First-principles data

At the transition-state theory on rev-vdW-DF2//r²SCAN+rVV10 level, the reaction O-H* + AlMe2(OiPr) → O-AlMe(OiPr)* + CH4 (AlMe2(OiPr) = isopropoxodimethylaluminium) at a full inhibitor layer of bis(dimethylamino)dimethylsilane (bound by SiMe2(NMe2)2 + H* → SiC4H12N* + C2H7N; 2.1 per nm²), less one molecule per cell, on amorphous SiO2 with 4.1×10¹⁴ OH/cm² (1.45 nm² surface unit cell, gas-phase pressure of 10 Pa) (remark: not checked against measurements; one patch of a glass that a learned potential made; the reference layer relaxed to a lower form; the slab has a lower form; with estimated vibrations) shows a log10(net TOF / s⁻¹) at 150 °C, without competing reactions of -2.2, a log10(net TOF / s⁻¹) at 250 °C, without competing reactions of -1.5 and a log10(net TOF / s⁻¹) at 350 °C, without competing reactions of -1.9.